Computed values

[DFT (r2SCAN)] O at the Σ17 (410)[001] symmetric tilt grain boundary in fcc Cu, most stable site, one solute atom per 0.79 nm²: shortest O-Cu distance from the solute = 1.95 Å, Bader charge of the O solute = -1.16 e, Voronoi volume of the O solute = 8.8 Å³